Crystal  Method  Refractive index at 589 nm (across c)  Refractive index at 589 nm (along c)
langasite-type Ba3Fe3O14Si2Ta  r²SCAN+U shifted to the HSE06 gap  1.89  1.95